Simulation summary

C54 TiSi₂, uniaxially strained by +2.4% along [100], zero transverse strain | HSEsol | density of states within about 0.2 eV of the Fermi level 0.271 states/eV per atom | energy relative to the unstrained cell 8.126 meV/atom | uniaxial stress, positive in tension 7.865 GPa
B₄CO₄ in I-4, under 10 GPa pressure | HSE | calculated smallest direct gap 7.391 eV
Ti₂MgO₅ in Cmcm, lattice fixed to that of MgHf₂O₅ | HSE06+BSE | binding energy of the lowest direct exciton 0.792 eV | energy of the lowest bright exciton 3.522 eV | refractive index at 589 nm with excitons 2.305 [expt.: unstrained Ti2MgO5 (Cmcm): refractive index = 2.23 (at 589 nm, greatest principal value)]
TiIr5 in Cmmm | PET-OMat-S (machine-learned potential) | bulk modulus 297 GPa
Li3TaTe4 in P-43m | mTASK | mean electron mass 1.57 electron masses
CuNaC₂ in P4/mmm, (110) biaxial strain, ε = -2% | GGA-PBEsol | volume 16.4 Å³ per atom
LiSe₈ in C2/m | LDA | volume 23.6 Å³ per atom
CoSi in Pnma, +1% uniaxial strain along [010] | SevenNet-0 (machine-learned potential) | lowest optical phonon at the zone centre (negative if imaginary) 124.0 cm⁻¹
wurtzite BeO, uniaxial strain ε = -1% along [11-20] | MACE-MPA-0 (machine-learned potential) | energy relative to the unstrained cell 0.759 meV/atom | uniaxial stress, positive in tension -3.485 GPa
SnHf₃S₈ in P2 | PET-OMAD-S (machine-learned potential) | transverse speed of sound in a polycrystal 2.547 km/s | elastic Debye temperature 304.5 K
BaNaSb in P4/nmm | GGA-PBEsol | lowest optical phonon at the zone centre (negative if imaginary) 52.56 cm⁻¹ | mean lattice thermal conductivity at 300 K 2.385 W/(m K) | lattice thermal conductivity across the c axis at 300 K 2.655 W/(m K) | lattice thermal conductivity along the c axis at 300 K 1.844 W/(m K) | mean lattice thermal conductivity at 300 K with a single isotope of each element 2.394 W/(m K)
AlB₄N₅ in I-4m2, uniaxial strain ε = +2% along [110] | r²SCAN | energy relative to the unstrained cell 4.371 meV/atom | uniaxial stress, positive in tension 10.97 GPa